First-principles data

Task: estimate the r²SCAN result for monoclinic B8 N8 O6 Ti3 in P2_1, no. 4.
Answer: computed band gap 2.0 eV

Task: estimate the r2SCANh result for NiGa16TiSn6O40 in P1.
Answer: computed band gap 2.5 eV